Computed values

Q: What does PBE+D3(BJ) give for W3NbSe4Te4 (space group Pm)?
A: The unit cell dimension a is 5.933 Å, the cell length b is 3.420 Å, the unit-cell parameter c is 13.21 Å, the mass per unit volume is 9.110 g/cm^3, the average nearest-neighbor distance ⟨dNN⟩ is 2.613 Å and the ∠(a, c) of the conventional cell is 90.02 deg.

Q: What does PBEsol give for a neutral Ni monovacancy in Al3NiCoIr (space group P4mm) (24-atom cell)?
A: The average outward breathing displacement of the defect's nearest neighbours is -0.025 Å and the largest displacement magnitude among host-lattice atoms is 0.072 Å.

Task: estimate the LAK result for a 2D sheet of MoWS4.
Answer: CBM depth below vacuum 4.18 eV

Q: What does LDA+SOC give for a (110) surface slab of RuSc (about 9 Å thick, with Nb for the outermost Sc)?
A: The DOS within ~0.2 eV of EF is 0.781 states/eV per atom.